First-principles data

r²SCAN run on Zr5Ge3 [P63/mcm] finished: electron–phonon coupling constant times mean square phonon energy (r2SCAN, including any spin–orbit correction) = 107 meV², Allen-Dynes logarithmic average frequency ωln (r2SCAN, any SOC correction included) = 18.0 meV
r²SCAN run on NbB2 [R-3m] finished: electron–phonon coupling constant times mean square phonon energy (r2SCAN, including any spin–orbit correction) = 329 meV², Allen-Dynes logarithmic average frequency ωln (r2SCAN, any SOC correction included) = 34.6 meV
r²SCAN run on AlTi4N3 [P63/mmc] finished: electron–phonon coupling constant times mean square phonon energy (r2SCAN, including any spin–orbit correction) = 240 meV², Allen-Dynes logarithmic average frequency ωln (r2SCAN, any SOC correction included) = 36.3 meV
r²SCAN run on NiCu7 [Fm-3m] finished: electron–phonon coupling constant times mean square phonon energy (r2SCAN, including any spin–orbit correction) = 44 meV², Allen-Dynes logarithmic average frequency ωln (r2SCAN, any SOC correction included) = 19.0 meV